{"formula": "WTiSi2", "sg": "P-6m2", "case": "Hf-on-W substitution (HfW), 1 in 9", "xc": "GGA-PBE", "density of states within about 0.4 eV of the Fermi level [states/eV per atom]": 0.531}
{"formula": "Si2CGe", "sg": "P-4m2", "case": "B-on-C substitution (BC), 25% B", "xc": "GFN1-xTB (tight binding)", "density of states within about 0.4 eV of the Fermi level [states/eV per atom]": 0.286}